TaRuO4(100) [I4_1md, No. 109], slab thickness = 10.2 Å; GGA-PBEsol; total magnetic moment per atom: 0.05 μ_B/atom
Hf2V2S4Te3Se, nanosheet; r²SCAN; total magnetic moment per atom: 0.21 μ_B/atom
MnCo3Ga2(010) [Cmmm, No. 65], slab thickness = 17.8 Å; GGA-PBEsol; total magnetic moment per atom: 0.75 μ_B/atom
Fe3SnGe, thin film exposing the (10-11) face, thickness ≈ 8 Å, indices referred to the ordered cell, Os substituted for the outermost Fe; BLYP; total magnetic moment per atom: 0.98 μ_B/atom
FeRhCoGa [F-43m], (110) surface, 4.1 Å film; HSE; total magnetic moment per atom: 1.32 μ_B/atom
Li3UO4(100) [I4/mmm, No. 139], slab thickness = 4.4 Å; GGA-PBEsol; total magnetic moment per atom: 0.12 μ_B/atom
CrGaSe3 [Cmc21]; optB88-vdW; total magnetic moment per atom: 0.60 μ_B/atom
TiCo5Al4(101) [P4/mmm, No. 123], slab thickness = 8.4 Å; GGA-PBEsol; total magnetic moment per atom: 0.16 μ_B/atom
HoAu2(001) [I4/mmm, No. 139], slab thickness = 4.5 Å; r²SCAN; total magnetic moment per atom: 1.28 μ_B/atom
Hf4Se, thin film exposing the (100) face, thickness ≈ 8 Å, Ti substituted for the outermost Hf; HSE12s; total magnetic moment per atom: 0.32 μ_B/atom
RuCo2Ni2Al5(11-20) [Cm, No. 8], slab thickness = 8.1 Å; HISS; total magnetic moment per atom: 0.29 μ_B/atom
RuCo2Ni2(100) [C2/m, No. 12], slab thickness = 7.2 Å; optPBE-vdW; total magnetic moment per atom: 0.88 μ_B/atom